PtHf2Se6 in R-3, rhombohedral; RPA@r2SCAN; formation enthalpy -1.06 eV atom⁻¹
IrV in Pmma, orthorhombic; r2SCAN meta-GGA (remark: without LO-TO splitting); top zone-centre optical mode 245 cm^-1
Co2ZrGe2 in I4/mmm, +1.6% biaxial strain in the (110) plane, other dimensions held; DFT (PBEsol) (remark: without LO-TO splitting); top zone-centre optical mode 323 cm^-1
HfNb2C3 in Immm, orthorhombic; HSE06 hybrid DFT; volume per atom 11.5 Å³ per atom
ordered BaS0.25Se0.75 in R-3m, rhombohedral; DFT (PBEsol); volume per atom 34.2 Å³ per atom
GaBNP in Pmc2_1, orthorhombic; LAK; calculated band gap Eg 1.06 eV
lead(II) oxide (PbO) in I4/m, tetragonal, applied [100]–[001] shear of +1.2%; r2SCAN+rVV10; lowest zone-centre optic mode frequency (negative when imaginary) 21.23 cm^-1
Zn2SnCd2Te5 in Imm2, orthorhombic; r2SCAN meta-GGA; lowest zone-centre optic mode frequency (negative when imaginary) 21.99 cm^-1; relative permittivity εr (electronic contribution, averaged over directions) 8.637; directionally averaged long-wavelength refractive index 2.939
ordered Mo0.5W1.5Ta in P2/m, monoclinic; DFT (PBEsol); bulk modulus K 278 GPa
GaSrP in P3m1, trigonal; optB86b-vdW (remark: doubtful: the gap is so narrow that the bands may be crossed or inverted); calculated band gap Eg 0.12 eV
magnesite (MgCO3) in R-3c, -3% uniaxial strain along [1-100]; HSE06 hybrid DFT; calculated direct gap Eg,dir 7.583 eV
NbBiBa2O6 in C2/m, monoclinic; HSE06 hybrid DFT; cell length a 10.43 Å; b lattice parameter 6.032 Å; c 6.087 Å; D_calc 7.142 g/cm^3; mean NN distance 2.164 Å; lattice parameter β (conventional cell) 125.2 °